Calculated properties

Ir2Ta2La (I4/mmm), Co incorporated on the Ir sublattice, 1 in 10
functional: r2SCAN+rVV10+SOC
DOS near EF (about ±0.4 eV): 0.592 states/eV per atom

VNb3Ta2C3 (P3m1)
functional: r2SCAN-L
DOS near EF (about ±0.4 eV): 0.420 states/eV per atom

CaBaSb (P4/nmm), (001) slab, 17.6 Å film
functional: optB86b-vdW
remark: doubtful: it includes the strain energy of another functional's geometry
surface energy σ: 0.39 J/m^2

RuRhPt6 (P4/mmm), neutral Ru vacancy, 32-atom cell
functional: HSE06 hybrid DFT
DOS near EF (about ±0.4 eV): 1.083 states/eV per atom

Ga2NiCo2IrMn2 (P-4m2), Fe incorporated on the Ni sublattice, 1 in 4
functional: DFT (PBEsol)
DOS near EF (about ±0.4 eV): 0.601 states/eV per atom
DOS spin polarization near EF: 44.41 %
total magnetic moment per cell: 34.01 Bohr magnetons
maximum site-projected spin moment: 3.040 Bohr magnetons

NiPtAl4 (P4/mmm)
functional: OFR2
DOS near EF (about ±0.4 eV): 0.421 states/eV per atom

Pd7Pt2 (P-62m), (10-10) slab, 19.7 Å film
functional: HSE06 hybrid DFT
work function Φ: 5.49 eV

Zn5MgS4Se2 (Cm)
functional: optB88-vdW
calculated largest energy gap near the Fermi level: 1.825 eV
calculated HOMO-LUMO energy gap ΔEHL: 1.825 eV

Sc8CS4 (R-3m), Zr incorporated on the Sc sublattice (4-fold site), 3.12% Zr
functional: r2SCAN meta-GGA
DOS near EF (about ±0.4 eV): 0.546 states/eV per atom

PtPdGe (P4/nmm), (100) slab, 3.8 Å film
functional: MS-B86bl
work function Φ: 4.72 eV

Ir4Sb4Se3S (R3)
functional: HSE06 hybrid DFT
energy relative to the composition-weighted average of IrSbSe and IrSbS in their P213 forms: 8.694 meV/atom

ZnCd2S2Te (Imm2), (100) slab, 6.2 Å film
functional: HSE06 hybrid DFT
remark: doubtful: the cells may differ in a second way, such as a distortion that only some of them made, so their differences needn't come from the stated change
calculated minimum direct band gap: 2.341 eV

Zn2TlCsSb2 (P-3m1), (11-20) slab, 4.5 Å film
functional: HSE06 hybrid DFT
conduction band minimum below the vacuum level: 2.51 eV

Al3MoSc4 (I4/mmm)
functional: DFT (PBEsol)
polycrystalline shear modulus in the Voigt-Reuss-Hill approximation: 53.61 GPa
VRH Young's modulus: 135.0 GPa
elastic stiffness coefficient c11: 190.7 GPa
elastic stiffness coefficient c12: 14.96 GPa
elastic stiffness coefficient c13: 74.24 GPa
elastic stiffness coefficient c33: 132.6 GPa

H4Al2Si2O9 (P1), ultrathin sheet, 2 layers
functional: r2SCAN meta-GGA
remark: doubtful
conduction band minimum below the vacuum level: 6.09 eV

Al3Au7La2 (P2/m), neutral missing Au atom (site 5 of 5), 24-atom cell
functional: mBEEF
DOS near EF (about ±0.4 eV): 0.469 states/eV per atom

In2Au3PdCa2 (P3m1), neutral missing Au atom (next to 1 Au, 4 Ca, 3 In and 3 Pd), 32-atom cell
functional: r2SCAN meta-GGA
DOS near EF (about ±0.4 eV): 0.430 states/eV per atom

Ga3Ni2Co (P4/mmm), Mn incorporated on the Co sublattice, 1 in 4
functional: MACE-MPA-0 (machine-learned potential)
ΔE_sub: 0.39 eV

Cd7MgSe6Te2 (C2), Cl incorporated on the Se sublattice (site 2 of 3), 1 in 18
functional: HSE06 hybrid DFT
remark: doubtful
ΔE_sub: 0.80 eV

barium titanate (C2221), Sc incorporated on the Ti sublattice (site 2 of 2), 1 in 6
functional: MACE-MPA-0 (machine-learned potential)
ΔE_sub: 0.81 eV

WMo9 (P4/mmm), (110) surface, 6.6 Å film
functional: DFT (PBEsol)
calculated electronic band gap: 0.00 eV

FeLaSi3 (I4mm)
functional: DFT-LDA
remark: doubtful: it includes the strain energy of another functional's geometry
formation energy: -0.70 eV atom⁻¹

Cu3SbS4 (Pmn21), F incorporated on the S sublattice (site 3 of 3), 1 in 16
functional: DFT (PBEsol)
DOS near EF (about ±0.4 eV): 0.363 states/eV per atom

KMoPO5Cl (P4/nmm), (100) surface, 12.9 Å film
functional: DFT (PBEsol)
surface energy σ: 0.37 J/m^2

CrPdO4 (I41md), (110) slab, 8.9 Å film
functional: HSE06 hybrid DFT
remark: doubtful: it includes the strain energy of another functional's geometry
surface energy σ: 1.03 J/m^2

Pb4ZnCdSn2Te8 (I4/mmm)
functional: DFT (PBEsol)
remark: doubtful: the cell and its end members may not have kept one structure
energy relative to the composition-weighted average of Pb2CdSnTe4 and Pb2ZnSnTe4 in their P4/mmm forms: -1.057 meV/atom

La6LuYO2 (Pmma)
functional: r2SCAN meta-GGA
cell volume per atom: 27.7 Å³ per atom

ullmannite-type IrSbSe (P213)
functional: DFT (PBEsol)
cell volume per atom: 19.7 Å³ per atom

K2SBr6 (Fm-3m)
functional: PBEsol+D3(BJ)
remark: doubtful
mh* (harmonic average over directions): 0.819 mₑ

GaInAsSb (P2221), (110) slab, 17.3 Å film
functional: HSE06 hybrid DFT
remark: doubtful: it includes the strain energy of another functional's geometry
surface energy σ: 0.45 J/m^2

ZnRh2Y2 (C2/c), (010) slab, 8.0 Å film
functional: r2SCAN+SOC
work function Φ: 3.36 eV

Ir5CrMo2 (Amm2), neutral missing Ir atom (site 3 of 3), 32-atom cell, from the pure elements
functional: r2SCAN meta-GGA
formation energy E_f: 3.35 eV